Calculations on a Pb-on-In substitution in InScO3 (R3c, rhombohedral) (1-in-8 replacement) with DFT-PBE yield a net spin moment of the cell of 1 μB and a largest spin moment on one atom of 0.146 μB. With PBE+D3, we obtain for an In-on-Si substitution in beta-silicon carbide (1-in-27 replacement) (remark: doubtful: the moment doesn't fit the electron count, so bands are partly filled on this k-mesh) a net spin moment of the cell of 0.724 μB and a largest spin moment on one atom of 0.056 μB.